{"compound": "C6H20Cl2N4O4S", "space_group": "#15", "method": "r2SCAN+rVV10 shifted to the HSE06 gap", "threshold energy for direct absorption of 1 per micrometer [eV]": 6.30, "theoretical onset energy in excess of the band gap E_g [eV]": 0.55, "threshold energy for direct absorption of 10 per micrometer [eV]": 8.58, "direct absorption coefficient at 589 nm [per μm]": 0.00, "ideal PCE at 0.5 μm absorber thickness (direct transitions only) [%]": 0.0}
{"compound": "Fe4MoNb", "space_group": "#216", "method": "r2SCAN", "cell volume per atom [A^3/atom]": 13.3}
{"compound": "NbCo2Ni", "space_group": "P4/mmm", "method": "r2SCAN", "net spin moment [Bohr magnetons per atom]": 0.22}
{"compound": "As4K2SiZn3", "space_group": "#21", "method": "r2SCAN", "E_f [eV atom⁻¹]": -0.45}
{"compound": "K3Ce2VS6", "space_group": "C2/m", "method": "r2SCAN+rVV10", "zz component of the V electric-field-gradient tensor in its principal axis system [×10²¹ V/m²]": 1.30, "vanadium electric field gradient (EFG) asymmetry parameter": 0.95, "V quadrupolar coupling magnitude [MHz]": 1.63, "max. NQR freq. (V) [MHz]": 0.315}
{"compound": "Pt2TiZn3", "space_group": "#12", "method": "r2SCAN", "bare intraband plasma frequency ħω_p [eV]": 3.07, "unscreened plasma energy (minimum over polarisation directions) [eV]": 1.80, "lowest-energy plasmon [eV]": 13.13, "percentage of solar radiation absorbed by an opaque slab [%]": 43, "visible light transmittance of a 10 nm film [%]": 17, "hyperbolic window width [eV]": 0.00}
{"compound": "Br5Ce4Re", "space_group": "#12", "method": "r2SCAN+U", "4p orbital population per Br atom (occupied states)": 5.3, "occupied Br 4p band center relative to the Fermi level [eV]": -5.25}
{"compound": "NbVC", "space_group": "P3m1", "method": "r2SCAN", "avg. Bader vol. (Nb) [Å3]": 15.0, "avg. Bader vol. (V) [Å3]": 11.4, "avg. Bader vol. (C) [Å3]": 11.0}
{"compound": "LaF3", "space_group": "P63cm", "method": "r2SCAN with spin–orbit coupling", "VB spin splitting [meV]": 0.00, "conduction-band spin splitting [meV]": 0.00}
{"compound": "BaIn3La5", "space_group": "#189", "method": "r2SCAN", "cell volume per atom [A^3/atom]": 34.2}
{"compound": "PRhTa", "space_group": "#189", "method": "r2SCAN", "avg. Bader vol. (Ta) [Å3]": 13.1, "avg. Bader vol. (Rh) [Å3]": 15.2, "avg. Bader vol. (P) [Å3]": 14.3}
{"compound": "Ca2SnZn", "space_group": "#38", "method": "r2SCAN", "Drude plasma frequency [eV]": 2.91, "Fermi velocity v_F (rms) [×10⁵ m/s]": 4.39, "interconnect figure of merit ρλ [×10⁻¹⁶ Ω m²]": 27.0, "minimum plasma energy ħω_p [eV]": 2.60, "maximum Drude plasma frequency [eV]": 3.09, "ρλ along the most favorable axis [×10⁻¹⁶ Ω m²]": 23.2}
{"compound": "Cu4Ga3AlSe8", "space_group": "P1", "method": "r2SCAN", "4p orbital population per Se atom (occupied states)": 4.6, "selenium 4p band centre (filled states only, valence band top at zero) [eV]": -3.89}
{"compound": "NPtScTi2", "space_group": "#140", "method": "r2SCAN", "E_f [eV atom⁻¹]": -1.44}
{"compound": "MnSnO3", "space_group": "R-3c", "method": "r2SCAN+U", "energy separation to the next valence band of the same spin [eV]": 0.00}
{"compound": "CaGe(BO3)2", "space_group": "C2/c", "method": "r2SCAN shifted to the HSE06 gap", "n(589 nm) at 19° from c": 1.68, "n(589 nm) at 33° from the a axis": 1.77, "refractive index along the b axis at 589 nm": 1.77}
{"compound": "NpO6RhSr", "space_group": "#163", "method": "r2SCAN shifted to the HSE06 gap", "refractive index for 589 nm light polarised normal to the c axis": 3.25, "refractive index along the c axis at 589 nm": 2.18}
{"compound": "Se4SnSr3", "space_group": "#123", "method": "r2SCAN+rVV10", "avg. Bader vol. (Sr) [Å3]": 19.3, "avg. Bader vol. (Sn) [Å3]": 25.4, "avg. Bader vol. (Se) [Å3]": 38.4}
{"compound": "GaPSSi", "space_group": "#156", "method": "r2SCAN+rVV10", "hole eff. mass (ab plane) [m0]": 2.3, "effective hole mass along the crystallographic c axis [m0]": 0.18}
{"compound": "Au2SbSi", "space_group": "#166", "method": "r2SCAN", "zz component of the Si electric-field-gradient tensor in its principal axis system [×10²¹ V/m²]": 1.96, "silicon electric field gradient (EFG) asymmetry parameter": 0.00, "zz component of the Sb electric-field-gradient tensor in its principal axis system [×10²¹ V/m²]": -3.55, "antimony electric field gradient (EFG) asymmetry parameter": 0.00, "Sb quadrupolar coupling magnitude [MHz]": 46.7, "max. NQR freq. (Sb) [MHz]": 14.0}
{"compound": "Ag4STe2", "space_group": "#12", "method": "HSE06", "theoretical band gap [eV]": 0.00}
{"compound": "I8KPaTl2", "space_group": "#10", "method": "r2SCAN+rVV10", "cell volume per atom [A^3/atom]": 47.6}
{"compound": "Fe2CoPdPt4", "space_group": "P4mm", "method": "r2SCAN", "saturation magnetisation μ_0M_s [T]": 1.05, "spin polarization at E_F [%]": -54}
{"compound": "CTeY2", "space_group": "#166", "method": "HSE06", "theoretical SOC-corrected band gap [eV]": 0.00}